DFT results

Formula & Method & Remark & Pt_Rh–V_Rh pair migration barrier [eV] \\
\hline
Pt diffusion in the Rh bulk & PBEsol & the same calculation in r2SCAN missed its lab check & 2.05 \\